We ran r2SCAN ΔSCF on r2SCAN+rVV10 geometries on a C atom (bonded to 2 H and 2 C) of intact adsorbed Si(nPr)(OMe)3 on dried amorphous SiO2, with strained, exposed Si and 1.4 free OH per nm² (coverage 0.69 per nm²) (remark: its lab check passed, but had no case like this; one small patch, and a learned potential made the glass; the surface is metastable, as it has a lower form) and found that its C 1s BE (vs. E_vac of the adsorbate-free surface, one-point calibration to experiment) is 291.28 eV.